First-principles data

## TiN(111), with a full layer of O in the places of the next N, and H on one O in three, surface O atom (bonded to 3 Ti, and to Al of the adsorbate; level with the adsorbate-free surface's top heavy atom) beside intact adsorbed AlEt3, coverage 1.08 per nm²
r²SCAN+rVV10 results
remark: an idealized termination
oxygen–titanium bond length: 2.07 Å
O–Al(ads) bond length: 1.91 Å

## hydroxylated anatase TiO2(001) at a terminal OH coverage of 4.7 nm⁻², surface O atom (bonded to Ti, and to Ti of the adsorbate; accepting an H bond from O; 0.3 Å below the adsorbate-free surface's top heavy atom) beside the adsorbed product of the step O-H* + O-Ti(NMe2)3* → (O)2Ti(NMe2)2* + HNMe2 (earlier: Ti(NMe2)4 binds at O-H and loses NMe2 as HNMe2), coverage 0.78 per nm²
r²SCAN+rVV10 results
remark: the real surface's full reconstruction is left out; the product may have lower forms
oxygen–titanium bond length: 1.85 Å
O–Ti(ads) bond length: 1.88 Å
d(H···A) of the H-bond accepted from O: 1.68 Å